First-principles data

HSE06-D3(BJ)//r²SCAN+rVV10 gives the reaction C3H9OSi* + H* → C3H10OSi at a full inhibitor layer of (dimethylamino)trimethylsilane (bound by SiMe3(NMe2) + H* → SiC3H9* + C2H7N; 3.1 per nm²) on m-HfO$_2$($\bar{1}$11) with surface hydroxyls present as bridging OH (2.3 nm⁻²) and terminal OH (2.3 nm⁻²) (cell footprint 1.31 nm²) (remark: r2SCAN+rVV10 missed its lab check on layers' densities and losses) a reaction energy ΔE, products in the adsorbed state of 0.71 eV, an energy of reaction to the separated products of 2.09 eV and an energy of desorption of the volatile product of 1.38 eV.